Computed values

orthorhombic V3CrRu4 in Pmmm | r2SCAN meta-GGA | small-sphere absorption in water over the 400–700 nm range: 7.1 μm²/μm³ | small-sphere absorption in water over the 700–1350 nm range: 3.6 μm²/μm³
Nb2Co3Ni3 in Pmmm | r2SCAN meta-GGA | small-sphere absorption in water over the 400–700 nm range: 6.7 μm²/μm³ | small-sphere absorption in water over the 700–1350 nm range: 1.9 μm²/μm³
rhombohedral NiAgZn2 in R-3m | r2SCAN meta-GGA | small-sphere absorption in water over the 400–700 nm range: 15 μm²/μm³ | small-sphere absorption in water over the 700–1350 nm range: 5.1 μm²/μm³
hexagonal CaAs in P6_3/mmc | r2SCAN+rVV10 | small-sphere absorption in water over the 400–700 nm range: 13 μm²/μm³ | small-sphere absorption in water over the 700–1350 nm range: 0.34 μm²/μm³
ScMg2Pt3 in P4/mmm | r2SCAN meta-GGA | small-sphere absorption in water over the 400–700 nm range: 24 μm²/μm³ | small-sphere absorption in water over the 700–1350 nm range: 4.5 μm²/μm³
cubic Nb6NiIr in Pm-3 | r2SCAN meta-GGA | small-sphere absorption in water over the 400–700 nm range: 9.0 μm²/μm³ | small-sphere absorption in water over the 700–1350 nm range: 2.7 μm²/μm³
monoclinic Sc5Co2 in C2/c | r2SCAN meta-GGA | small-sphere absorption in water over the 400–700 nm range: 15 μm²/μm³ | small-sphere absorption in water over the 700–1350 nm range: 5.2 μm²/μm³
orthorhombic Y2PdSi3 in Imm2 | r2SCAN meta-GGA | small-sphere absorption in water over the 400–700 nm range: 15 μm²/μm³ | small-sphere absorption in water over the 700–1350 nm range: 5.9 μm²/μm³